DFT results

DFT-PBEsol predicts that Ta2NbIr (P42/mmc) has a bulk elastic modulus of 255 GPa.